Calculated properties

PBEsol predicts that MnCoNi2 (Pmmm, orthorhombic) has a formation energy of 0.01 eV/atom.

BLYP predicts that Ru4HfTiSi4 (P4/mmm) has a formation energy of -0.48 eV/atom.

PET-OMAD-S (machine-learned potential) gives GaB4N3P2 (R3m, rhombohedral) a formation energy of -0.42 eV/atom.

r2SCAN gives MgCoO2 (P3m1) (remark: not the ground state; doubtful: it includes the strain energy of another functional's geometry) a formation energy of -2.02 eV/atom.

LDA gives NiAg (R-3m, rhombohedral) a formation energy of 0.27 eV/atom.

MACE-MPA-0 (machine-learned potential) gives Ag5CuIn2 (Pmm2, orthorhombic) a formation energy of -0.02 eV/atom.

LAK predicts that Mo2Co (Fm-3m, cubic) has a formation energy of 0.87 eV/atom.

PBEsol gives WTiCN (R3m, rhombohedral) a formation energy of -0.82 eV/atom.

PET-MAD-S 1.6 (machine-learned potential) gives marcasite-type osmium diphosphide a formation energy of -0.62 eV/atom. In experiments on it, the formation enthalpy is -33 kcal/mol (298 K).

rev-vdW-DF2 predicts that CrMnCl6 (R3, rhombohedral) has a formation energy of -1.17 eV/atom.

MACE-MPA-0 (machine-learned potential) gives kesterite Cu2ZnSnO4 a formation energy of -1.06 eV/atom.

PET-OMAD-S (machine-learned potential) gives ZrTaCSi (R3m, rhombohedral) a formation energy of -0.67 eV/atom.

AM05 predicts that CdZn2Te3 (C222, orthorhombic) (remark: doubtful: it includes the strain energy of another functional's geometry) has a formation energy of -0.28 eV/atom.

PBE predicts that Cd2Bi2O7 (C2/m, monoclinic) has a formation energy of -0.80 eV/atom.

PET-OMAD-S (machine-learned potential) gives α-trisilicon tetranitride a formation energy of -1.26 eV/atom. In experiments on it, the formation enthalpy is -828.9 kJ/mol (α).

PBE predicts that HgZn3Se4 (P3m1) has a formation energy of -0.55 eV/atom.

r2SCAN predicts that CaLaCu4Ge4 (C2/m, monoclinic) (remark: doubtful: it includes the strain energy of another functional's geometry) has a formation energy of -0.50 eV/atom.

PBE gives MgHgW2O8 (P2, monoclinic) a formation energy of -1.96 eV/atom.

PBEsol+D3(BJ) predicts that CdZnTe2 (P3m1, trigonal) has a formation energy of -0.17 eV/atom.

WC gives CoPtNi2 (P4mm, tetragonal) (remark: doubtful: it includes the strain energy of another functional's geometry) a formation energy of 0.00 eV/atom.

MACE-MPA-0 (machine-learned potential) predicts that Ni2Cu3Al3 (P4mm) has a formation energy of -0.22 eV/atom.

PBEsol predicts that BaSrZr2O6 (Pmm2) has a formation energy of -3.37 eV/atom.

r2SCAN gives BaPbZr2O6 (Cmcm, orthorhombic) a formation energy of -3.19 eV/atom.

PBEsol gives Ru3Cu (P-6m2, hexagonal) a formation energy of 0.12 eV/atom.